Q: What does PET-OMat-S (machine-learned potential) give for Sn₄Si₉C [Cm]?
A: The bulk modulus B is 67 GPa.

Task: estimate the PBEsol result for HfIr2In [I4/mmm].
Answer: bulk modulus B 223 GPa

Q: What does PET-OMat-S (machine-learned potential) give for Zr6Co6Li2Ni [Immm]?
A: The bulk modulus B is 118 GPa.

Q: What does PBEsol give for SrYCuS3 [P21/m]?
A: The bulk modulus B is 62 GPa.

Task: estimate the r2SCAN result for ScAlN2 [P-4m2].
Answer: bulk modulus B 174 GPa

Task: estimate the MACE-MPA-0 (machine-learned potential) result for Ag₇Cu₃ [P4/mmm].
Answer: bulk modulus B 90 GPa

Task: estimate the PBEsol result for MgSc₂O [R3m].
Answer: bulk modulus B 81 GPa

Task: estimate the PBEsol result for KCrSeTe [R3m].
Answer: bulk modulus B 42 GPa

Q: What does SevenNet-0 (machine-learned potential) give for Ba₇GaBi₂O₂ [I4/mmm]?
A: The bulk modulus B is 33 GPa.

Q: What does MACE-MPA-0 (machine-learned potential) give for AcBr2I [Cmcm]?
A: The bulk modulus B is 20 GPa.

Task: estimate the PET-OMAD-S (machine-learned potential) result for CsCuZnSe₂ [Cmme].
Answer: bulk modulus B 24 GPa

Q: What does SevenNet-0 (machine-learned potential) give for Hf10NiPd [C2/m] (remark: doubtful: it relaxed to a cell whose proportions differ from the given one's by over 8%)?
A: The bulk modulus B is 111 GPa.

Q: What does SevenNet-l3i5 (machine-learned potential) give for Hf₄Zr₈AgAu₃ [I4/mmm]?
A: The bulk modulus B is 106 GPa.

Task: estimate the PET-MAD-S 1.6 (machine-learned potential) result for NbMo₂ [P3̄m1].
Answer: bulk modulus B 156 GPa

Task: estimate the PET-OMat-S (machine-learned potential) result for CrFe₅Ni₆ [C2/m].
Answer: bulk modulus B 165 GPa

Q: What does PET-OMat-S (machine-learned potential) give for Mn₂Co₃PtNi₂ [Cmmm]?
A: The bulk modulus B is 157 GPa.

Task: estimate the PET-OMat-S (machine-learned potential) result for Ni₇As₂Te [I4/mmm].
Answer: bulk modulus B 148 GPa

Task: estimate the PBEsol result for Mg₃RuRh₂Sn₃ [P6̄2m].
Answer: bulk modulus B 115 GPa

Task: estimate the PET-OMat-S (machine-learned potential) result for Fe13In2Ga [Amm2].
Answer: bulk modulus B 125 GPa

Q: What does HSE06 give for Cd₂Si₂P₃As [C2]?
A: The bulk modulus B is 80 GPa.

Q: What does PET-OMAD-S (machine-learned potential) give for SrCu₂SiS₄ [I4̄2m]?
A: The bulk modulus B is 62 GPa.

Q: What does PBEsol give for Cs3RbK2Sb2 [P3m1]?
A: The bulk modulus B is 11 GPa.

Task: estimate the rVV10 result for BaV₂F₁₂ [P1].
Answer: bulk modulus B 19 GPa

Q: What does PET-MAD-S 1.6 (machine-learned potential) give for Sc2AlIn3N6 [P31m]?
A: The bulk modulus B is 149 GPa.